| compound | case | theory | remark | ΔEB(Co 2p3/2) relative to the substrate line [eV] |
|---|---|---|---|---|
| bare CoSi2(111), ending in a Si-Co-Si trilayer | surface Co atom (bonded to H and 7 Si, and to B of the adsorbate; 0.4 Å below the adsorbate-free surface's top heavy atom) beside reacted B2H6 (split into B2H5 (on Co and Si) and H (on Co)), coverage 0.91 per nm² | RPBE ΔSCF on r2SCAN+rVV10 geometries | its lab check passed, but had no case like this; other products may be lower | 0.02 |